DFT (r2SCAN) gives Zr$_{6}$CoIn$_{2}$ in P$\bar{6}$2m, no. 189 a lattice constant a of 8.096 Å and a lattice constant c of 3.411 Å.
DFT-PBEsol gives the (101) surface of Fe5AlSi4 in P4/mmm (10.8 Å film) a work function of 4.46 eV.